First-principles data

At the PBEsol level, ordered Ba1.5Sr0.5Si3 [Amm2] shows a formation energy of -0.46 eV/atom.